Calculations on CaMg2Si4As6 in No. 149 with DFT (PBEsol) yield a mass per unit volume of 3.78 g/cm^3 and an energy relative to competing phases of 109 meV/atom.
With r2SCAN meta-GGA, we obtain for CsAl5S8 in No. 119 a mass per unit volume of 2.72 g/cm^3, an energy relative to competing phases of 14 meV/atom and a cohesive energy (E_coh) of 4.36 eV per atom.
Calculations on In4S3 in C2/m with r2SCAN meta-GGA yield a mass per unit volume of 4.88 g/cm^3, an energy relative to competing phases of 26 meV/atom and a cohesive energy (E_coh) of 3.22 eV per atom.
Calculations on SiTe2 in Pna21 with r2SCAN meta-GGA yield a mass per unit volume of 4.58 g/cm^3, an energy relative to competing phases of 36 meV/atom and a cohesive energy (E_coh) of 3.14 eV per atom. In the lab, SiTe2 (phase not stated) shows a density of 4.39 g/cm³.
Calculations on Mg3Al4C4S in No. 166 with r2SCAN meta-GGA yield a mass per unit volume of 2.94 g/cm^3, an energy relative to competing phases of 25 meV/atom and a cohesive energy (E_coh) of 4.82 eV per atom.
With r2SCAN+U, we obtain for bismuth zinc titanate in No. 107 a mass per unit volume of 7.82 g/cm^3.
Calculations on DyTaN2S in No. 156 with r2SCAN meta-GGA yield a mass per unit volume of 9.04 g/cm^3 and an energy relative to competing phases of 114 meV/atom.
With r2SCAN meta-GGA, we obtain for Y5Bi2O6F9 in No. 5 a mass per unit volume of 6.29 g/cm^3, an energy relative to competing phases of 19 meV/atom and a cohesive energy (E_coh) of 5.89 eV per atom.